Task: estimate the DFT (LDA) result for Al2Ga2GeAs2Se in C2, #5.
Answer: directional harmonic mean hole mass ⟨1/mh*⟩⁻¹ 0.189 m_e

Q: What does r²SCAN+rVV10 give for AcCuF6 in C2/m, #12 (external pressure of 10 GPa)?
A: The total magnetic moment per atom is 0.00 μB per atom.

Q: What does DFT-r2SCAN give for In2AlBAs4 in Amm2, #38?
A: The lowest zone-center optical phonon frequency (negative if imaginary) is 47.78 cm^-1.

Q: What does DFT-PBEsol give for YTi2N3 in P-3m1, #164 (same cell size and shape as YZr2N3)?
A: The density of states within about 0.2 eV of the Fermi energy is 0.409 states/eV per atom, the isotropically averaged Drude plasma energy is 4.250 eV, the basal-plane Drude plasma energy ħω_p is 4.606 eV, the Drude plasma frequency for light polarized along c is 3.428 eV, the ⟨ρλ⟩ (orientational average) is 13.81 10⁻¹⁶ Ω m² and the basal-plane ρλ is 11.57 10⁻¹⁶ Ω m².